DFT results

Q: What does DFT-r2SCAN give for the 96 O atoms in am-InGaZnO$_4$ (defect-free, melt-quenched sample 6) (remark: not checked against measurements; a learned potential made the glass)?
A: The mean initial-state O 1s BE shift from the all-site mean for the 14 sites with 2 In, 1 Ga and 1 Zn nearest neighbours is 0.09 eV, the O 1s XPS binding energy shift from the all-O average (initial-state approximation, mean of the 4 sites bonded to 2 In and 1 Zn) is -0.36 eV, the mean initial-state ΔE$_B$(O 1s) for the 3 sites with O–In coordination number 3 (zero at the mean of all O sites) is -0.24 eV, the O 1s XPS binding energy shift from the all-O average (initial-state approximation, mean of the 5 sites bonded to 3 In and 1 Ga) is 0.05 eV, the O 1s XPS binding energy shift from the all-O average (initial-state approximation, mean of the 3 sites bonded to 3 In and 1 Zn) is 0.03 eV and the O 1s XPS binding energy shift from the all-O average (initial-state approximation, mean of the 7 sites bonded to 1 In and 2 Ga) is -0.13 eV.